DFT results

Q: What does HISS+SOC give for AuIn2Sn in I-4m2, tetragonal?
A: The average DOS within approximately ±0.2 eV of the Fermi level is 0.367 states/eV per atom and the ⟨v_F⟩ is 13.37 10⁵ m/s.

Q: What does HSE06 give for Pt6SbY in P4/mmm, tetragonal?
A: The average DOS within approximately ±0.2 eV of the Fermi level is 0.223 states/eV per atom.

Q: What does HSE12s+SOC give for Ta2Se3 in P21/m?
A: The average DOS within approximately ±0.2 eV of the Fermi level is 0.290 states/eV per atom.

Task: estimate the r²SCAN+rVV10 result for CoAuCu in P3m1 (+3% biaxial strain in the (11-20) plane, other dimensions held).
Answer: average DOS within approximately ±0.2 eV of the Fermi level 0.675 states/eV per atom, ⟨v_F⟩ 4.333 10⁵ m/s, spin polarization around the Fermi energy -59.68 %, maximum atom-resolved spin moment 2.097 μ_B, strain-induced change in total energy 25.43 meV/atom and average of the two in-plane principal stresses (tension taken as positive) 9.267 GPa

Q: What does BEEF-vdW give for AuMoNb2 in Fm-3m, cubic?
A: The average DOS within approximately ±0.2 eV of the Fermi level is 1.041 states/eV per atom and the ⟨v_F⟩ is 3.178 10⁵ m/s.

Task: estimate the r²SCAN+rVV10 result for AgMg4Ti in P4/mmm, tetragonal.
Answer: average DOS within approximately ±0.2 eV of the Fermi level 0.578 states/eV per atom

Task: estimate the PBEsol result for Cu2Se3Si in Imm2, orthorhombic.
Answer: average DOS within approximately ±0.2 eV of the Fermi level 0.106 states/eV per atom, modulus of rigidity (Hill average) 30.08 GPa, polycrystalline Young's modulus (Hill) 79.66 GPa, VRH Poisson's ratio 0.324, aggregate compressional wave velocity V_P 4.653 km s⁻¹ and shear sound speed (polycrystalline) 2.373 km s⁻¹

Task: estimate the r²SCAN result for Ta4NiAl in I422 (on the lattice of Zr4NiAl).
Answer: average DOS within approximately ±0.2 eV of the Fermi level 0.924 states/eV per atom, isotropically averaged Drude plasma energy 2.555 eV, free-carrier plasma energy in the ab plane 2.164 eV, ω_p ∥ c 3.196 eV, direction-averaged ρλ 17.53 10⁻¹⁶ Ω m² and ρλ perpendicular to the c-axis 22.21 10⁻¹⁶ Ω m²

Q: What does MS0 give for AuPdTi in I4mm, tetragonal ((110) in-plane biaxial strain of -0.5%)?
A: The average DOS within approximately ±0.2 eV of the Fermi level is 0.399 states/eV per atom, the ⟨v_F⟩ is 4.440 10⁵ m/s, the strain-induced change in total energy is 1.077 meV/atom and the average of the two in-plane principal stresses (tension taken as positive) is -2.127 GPa.

Q: What does PBEsol give for CuHfNi4 in F-43m, cubic (with the lattice vectors of TaNi4Cu)?
A: The average DOS within approximately ±0.2 eV of the Fermi level is 0.604 states/eV per atom, the isotropically averaged Drude plasma energy is 3.874 eV and the direction-averaged ρλ is 11.53 10⁻¹⁶ Ω m².

Q: What does r²SCAN+SOC give for Zn2Cu3Ge in R-3m (on the lattice of Mg2Cu3Ge)?
A: The average DOS within approximately ±0.2 eV of the Fermi level is 0.278 states/eV per atom.

Task: estimate the BEEF-vdW result for SrAgNiZn in R3m (on the lattice of SrIrNiZn).
Answer: average DOS within approximately ±0.2 eV of the Fermi level 0.433 states/eV per atom and ⟨v_F⟩ 5.008 10⁵ m/s

Q: What does MS0 give for Ni2Si2Sr in I4/mmm, tetragonal ((001) in-plane biaxial strain of -3.6%)?
A: The average DOS within approximately ±0.2 eV of the Fermi level is 0.560 states/eV per atom, the strain-induced change in total energy is 22.49 meV/atom and the average of the two in-plane principal stresses (tension taken as positive) is -5.968 GPa.

Q: What does AM05 give for Cu2La2PSb in P-6m2, hexagonal?
A: The average DOS within approximately ±0.2 eV of the Fermi level is 0.828 states/eV per atom.

Q: What does PBEsol give for CO3Zr4 in P2/m, monoclinic (with the lattice vectors of Zr4CN3)?
A: The average DOS within approximately ±0.2 eV of the Fermi level is 0.367 states/eV per atom.

Task: estimate the LAK result for LuSi in Cmcm, orthorhombic.
Answer: average DOS within approximately ±0.2 eV of the Fermi level 0.396 states/eV per atom and ⟨v_F⟩ 5.645 10⁵ m/s